First-principles data

[GGA-PBEsol] MnAl2Ge, (001)-cut slab, roughly 8 angstroms thick, using the ordered phase's crystallographic axes, outermost aluminum atoms replaced by indium: net spin moment = 0.60 μB/atom
[HISS] double perovskite MgLa2IrO6 (010), 11.2 Å thin film: maximum local spin moment = 0.602 μB
[r²SCAN] WPt2 (Immm), Sn substituting for W, 1 in 9: density of states N(E) averaged over approximately E_F ± 0.4 eV = 0.481 states/eV per atom
[GGA-PBEsol] Ag7Al (Immm, No. 71): volume = 16.4 Å³/atom
[TASK] WMoS2Te2 (Pm), sheet, 1 layer: absorptance of the freestanding film at 589 nm = 8.230 %, absorptance of the freestanding film at 193 nm = 15.40 %
[LDA] TiV3C2P2 (11-20) (P3m1, No. 156), 7.6 Å thin film: electron work function = 4.72 eV
[HSE] orthorhombic Cu3Ge (remark: doubtful: it includes the strain energy of another functional's geometry): enthalpy of formation = -0.03 eV per atom
[vdW-DF2] Mo2C (Pnnm, No. 58), neutral C vacancy (V_C), 24-site supercell (remark: doubtful: the average over energy may be far from the value at the Fermi level itself, and can even change the other way): density of states N(E) averaged over approximately E_F ± 0.4 eV = 0.620 states/eV per atom